DFT results

alpha-Al₂O₃, substitutional Ge on the Al site neighboring an O vacancy defect, charge -2, spin 1/2, about C1 symmetry, nucleus: Al with 5 O at 1.78 to 2.19 Å, 2.36 Å from the atom with the most spin | PBEsol on HSE06 geometries (remark: the isotropic part lacks core polarization) | isotropic ²⁷Al hyperfine coupling a 105 MHz | axial ²⁷Al hyperfine coupling b (A∥ = a + 2b) 5.76 MHz
AlN, substitutional P on the Al site, charge -3, spin 1/2, about C1 symmetry, nucleus: Al with 4 N at 1.85 to 1.90 Å, 4.67 Å from the atom with the most spin | DD-PBE0 on HSE06 geometries (remark: this charge is never the stable one; the isotropic part lacks core polarization) | isotropic ²⁷Al hyperfine coupling a 12.2 MHz | axial ²⁷Al hyperfine coupling b (A∥ = a + 2b) 1.15 MHz